| Compound | Symmetry | Case | Theory | Remark | C_Q(⁴⁷Ti) [MHz] |
|---|---|---|---|---|---|
| rutile TiO2 | P42/mnm | Ru on Ti's site, charge +2, spin 1, about C2 symmetry, nucleus: Ti with 6 O at 1.83 to 2.12 Å, 3.04 Å from the atom with the most spin, mean of 2 alike | r2SCAN on HSE06 geometries | not checked against measurements | -15.8 |